Crystal	Space group	Method	Remark	Result	measured
sodium indate (NaInO2)	R-3m, No. 166	PBE+U	-	conduction-band effective mass 0.22 m_0	-
zinc-blende CdSe	F-43m	LDA	doubtful: it includes the strain energy of another functional's geometry	E_f -0.52 eV per atom	CdSe (α, P63mc): formation enthalpy -142.6 kJ/mol, or -0.739 eV/atom (298.15 K, Knudsen/torsion effusion)
AlAsB2P2	P3m1, No. 156	r2SCAN+rVV10	doubtful: it includes the strain energy of another functional's geometry	E_f -0.15 eV per atom	-
cubic perovskite CsCaF3	Pm-3m	PBEsol	-	Poisson's ratio from the Hill-averaged bulk and shear moduli 0.269; longitudinal sound velocity vl (polycrystalline) 4.713 km/s; isotropic aggregate VS 2.649 km/s; Debye temperature ΘD from the average sound velocity 333.6 K	-